Relaxed structures from a DFT study of an ordered alloy with Y on 1 of 8 Ga sites in GaAs (F-43m); neutral Ga7YAs8 cell of symmetry F-43m, in tension along [111]

They can include metastable forms, forms that only their symmetry keeps from distorting, and reference structures, such as a clean host or a free molecule. Many lattices were held, and may come from another functional.

The crystal with its guest (Ga7YAs8), relaxed in r2SCAN with the lattice free:
{"group": "R3m", "cell": {"a": 8.189, "c": 20.06}, "sites": [["As", "3a", 0, 0, 0.1336], ["As", "3a", 0, 0, 0.625], ["As", "9b", 0.1667, 0.3334, 0.4583], ["As", "9b", 0.1781, 0.3561, 0.9555], ["Ga", "3a", 0, 0, 0.5], ["Ga", "9b", 0.0014, 0.5007, 0.9996], ["Ga", "9b", 0.1674, 0.3347, 0.8337], ["Y", "3a", 0, 0, 0.0001]]}
